Computed values

| crystal | space group | case | functional | remark | result |
|---|---|---|---|---|---|
| NbMoS4 | P-6m2 | - | WC | doubtful | density of states within about 0.4 eV of the Fermi energy 0.359 states/eV per atom |
| Zr4C2SeS | P-3m1 | 2 + 2 superlattice | GGA-PBEsol | doubtful: differences from other cells or methods may come from unequal k-meshes, smearings or other settings | density of states within about 0.4 eV of the Fermi energy 0.214 states/eV per atom |
| rhombohedral ordered Sn₀.₅Si₀.₅ | No. 166 | - | GFN1-xTB (tight binding) | - | V/N 26.5 Å^3/atom |
| hexagonal BiAg₂Ba₂As | No. 187 | (1+1) SL | PET-MAD-S 1.6 (machine-learned potential) | - | V/N 30.6 Å^3/atom |
| tetragonal Hf₂PbBaO₆ | No. 123 | - | GGA-PBEsol | - | V/N 14.1 Å^3/atom |
| monoclinic BiNa₂SbS₃Te | No. 8 | (2+2) SL | GGA-PBE | - | reciprocal of the direction-averaged inverse hole effective mass 1.353 m_0 |
| Ti2Te2P | - | sheet, two layers, parallel, Te over Te | r2SCAN+D3(BJ) | - | density of states within about 0.2 eV of the Fermi energy 0.398 states/eV per atom; interlayer binding energy Eb of the two sheets 0.307 J/m2 |
| Al2SeS | - | sheet, two layers, parallel, Se over a hollow | HSE06 hybrid DFT | - | calculated lowest direct band-gap energy E_dir 3.333 eV |
| Zn4S2TeSe | I-42m | - | Stillinger-Weber (force field) | - | G_Hill 34.77 GPa; Young's modulus (Voigt–Reuss–Hill average) 91.33 GPa; C11 118.0 GPa; C12 63.88 GPa; C13 63.69 GPa; C33 114.9 GPa |
| BiSbSeTe₂ | - | 2D sheet, 2L, θ = 180°, Te atop Te | HSE06@PBE | doubtful | ionization potential 5.52 eV |
| CsK3Hg4Sb4 | P2/m | - | PET-MAD-S 1.6+D3(BJ) (machine-learned potential) | - | V/N 34.7 Å^3/atom |
| hexagonal GaAlIn₂O₆ | No. 187 | (1+1) SL | GGA-PBEsol | - | V/N 11.3 Å^3/atom |
| ZnSnTe₂ | - | 2D sheet | r2SCAN+D3(BJ) | doubtful | ionization potential 5.89 eV |
| orthorhombic ordered Hf₀.₅Zr₀.₅V₂ | No. 51 | (2+2) SL | SCAN | doubtful: it includes the strain energy of another functional's geometry | formation enthalpy 0.04 eV per atom |
| monoclinic Sn₂WZrS₈ | No. 12 | - | MS2 | - | density of states within about 0.4 eV of the Fermi energy 0.374 states/eV per atom |
| cubic NiPtSi | No. 216 | - | DFT-LDA | - | formation enthalpy -0.63 eV per atom |
| CuI | - | 2D sheet, bilayer, 180° twist, I above a hollow site | r2SCAN+D3(BJ) | - | interlayer binding energy Eb of the two sheets 0.270 J/m2 |
| MoS₂ | - | 2D sheet, untwisted bilayer, S facing a hollow of the other layer | PBE+D3(BJ) | - | unit-cell parameter a 3.152 Å; mean nearest-neighbour (NN) spacing 2.401 Å; thickness t measured between outermost atomic centres 9.158 Å; centre-to-centre interlayer spacing 6.024 Å |
| Zn2PI | - | sheet, two layers, turned 180°, I over I | PBE+D3(BJ) | - | interlayer binding energy Eb of the two sheets 0.320 J/m2 |
| Bi₂Te₃ | - | 2D sheet, two stacked monolayers, same orientation, tellurium above deeper-lying tellurium | DFT-LDA | - | EA 4.71 eV |
| monoclinic PdPtTe₂Se₂ | No. 3 | (2+2) SL | rSCAN | - | density of states within about 0.4 eV of the Fermi energy 0.368 states/eV per atom |
| monoclinic MnSTe | No. 10 | - | rev-vdW-DF2 | - | net magnetic moment μ 0.89 μB/atom |
| Ge2SbBiSe5 | - | sheet, two layers, turned 180°, Se over a deeper Se | r2SCAN+rVV10 | - | calculated E_gap 0.57 eV |
| tetragonal PtNiPdFe | No. 123 | (1+1) SL | GGA-PBEsol | - | V/N 13.1 Å^3/atom |